First-principles data

DFT-r2SCAN run on Hf diffusion along the Σ5 (310)[001] symmetric tilt grain boundary in fcc Rh (remark: this method missed its lab check; may depend on the cell's width) finished: migration activation energy E_m of interstitial(cy) Hf parallel to [13̄0] = 1.60 eV